Computed values

Calculations on Au6InSn2 [No. 12] with HSE06 hybrid DFT (remark: doubtful: it includes the strain energy of another functional's geometry) yield an E_f of -0.07 eV atom⁻¹.
Calculations on Mn2B3 [P63/mmc] with RPA@r2SCAN yield an E_f of -0.21 eV atom⁻¹.
With MS2, we obtain for CaB2Se4 [I4/m] an E_f of -0.66 eV atom⁻¹.
With r2SCAN+rVV10, we obtain for C12H8AgN5O3 [C2] (remark: doubtful: it includes the strain energy of another functional's geometry) an E_f of -0.01 eV atom⁻¹.
Calculations on MoWPt4 [No. 12] with HSE06 hybrid DFT (remark: doubtful: it includes the strain energy of another functional's geometry) yield an E_f of -0.41 eV atom⁻¹.
Calculations on LiKPb2Cl6 [No. 146] with DFT-LDA yield an E_f of -1.58 eV atom⁻¹.
Calculations on Ir5Ag [P4/mmm] with PET-OMAD-S (machine-learned potential) yield an E_f of 0.13 eV atom⁻¹.
Calculations on Mn5Rh [No. 38] with r2SCAN meta-GGA (remark: doubtful: a missing or small moment may come from starting with too little spin, or none) yield an E_f of 0.42 eV atom⁻¹.